Calculated properties

substitutional Ga on one Al site 1.1 Å below the Al-terminated Al₃Ta(110) surface; rev-vdW-DF2; perpendicular height of gallium measured from the outermost atoms of the clean surface: -0.95 Å; off-centre displacement of the gallium atom: 0.10 Å; Ga–Al NN distance: 2.72 Å; Ga–Ta NN distance: 2.72 Å; q_Bader(Ga): -0.65 e; maximum relaxation distance of any host atom: 0.02 Å
ferromagnetic Co(0001) slab with one Ga-for-Co substitution 4.0 Å below the surface; rev-vdW-DF2; perpendicular height of gallium measured from the outermost atoms of the clean surface: -3.94 Å; off-centre displacement of the gallium atom: 0.03 Å; Ga–Co NN distance: 2.50 Å; q_Bader(Ga): 0.24 e; change in the slab's magnetic moment: -3.0 μB; maximum relaxation distance of any host atom: 0.06 Å